According to PBE, a two-dimensional crystal of NbWTe3S has a density of states within about 0.2 eV of the Fermi level of 0.816 states/eV per atom. According to LDA, beta-tin silicon (No. 141) has a density of states within about 0.2 eV of the Fermi level of 0.350 states/eV per atom and a mean Fermi velocity of 12.61 10⁵ m/s.